orthorhombic ZnSe (zinc monoselenide) (Pmmn), (010) facet, t_film = 6.1 Å; mBEEF; valence band maximum below the vacuum level 6.19 eV [measured: ZnSe (F-43m): ionisation energy 6.7 eV (sum of band gap and electron affinity)]
Na2AgPO4 (I-42m), (100) surface, 4.8 Å film; DFT (PBEsol); valence band maximum below the vacuum level 5.23 eV
gamma-TeO2 (P212121), (100) surface, 6.4 Å film; r2SCAN meta-GGA; valence band maximum below the vacuum level 6.68 eV
rhombohedral NaCd4P3 (R-3m), (11-20) facet, t_film = 6.5 Å; r2SCAN meta-GGA; valence band maximum below the vacuum level 4.79 eV
Sc2Ag2SnS6 (C2/m), (010) surface, 5.6 Å film; r2SCAN meta-GGA; valence band maximum below the vacuum level 5.18 eV
MgCd3SeTe3 (P3m1), (11-20) surface, 4.5 Å film; DFT (PBEsol); valence band maximum below the vacuum level 5.75 eV
rhombohedral BeCd3S2Te2 (R3m), (11-20) facet, t_film = 8.4 Å; r2SCAN meta-GGA; valence band maximum below the vacuum level 5.84 eV
ZrSn2S4Se2 (C2/m), sheet, 1 layer; DFT-LDA; valence band maximum below the vacuum level 6.45 eV
CuAsO2, neutral O vacancy defect in a sheet, supercell of 32 atoms; r2SCAN meta-GGA (remark: doubtful); valence band maximum below the vacuum level 4.56 eV
monoclinic ZrGeO4 (zirconium orthogermanate) (P2_1/c), (010) facet, t_film = 4.7 Å; DFT-LDA; valence band maximum below the vacuum level 7.83 eV
monoclinic AgCuGeSe3 (Cc), (010) facet, t_film = 12.1 Å; HISS; valence band maximum below the vacuum level 5.88 eV
monoclinic CdHg2Se3 (Cc), (010) facet, t_film = 6.5 Å; HISS; valence band maximum below the vacuum level 6.09 eV